First-principles data

With rVV10, we obtain for C12H4I4O2S4 in P-1 (pressure: 4 GPa) a calculated band-gap energy of 0.0 eV.
With mTASK, we obtain for LiAgIn2Se4 in C2 a calculated band-gap energy of 2.2 eV.
With LDA, we obtain for Cu2IrAl3 in P4/mmm a calculated band-gap energy of 0.0 eV.
With HSE06@PBE, we obtain for ordered ZnS0.25Se0.5Te0.25 in Pmm2 (pressure: 2 GPa) a calculated band-gap energy of 2.0 eV.